When ordered Na2Se0.5S0.5 in P4/mmm is calculated with PBEsol+D3(BJ) (remark: doubtful: it includes the strain energy of another functional's geometry), the mixing energy relative to Na2S and Na2Se in the Fm-3m structure is 3.908 meV/atom.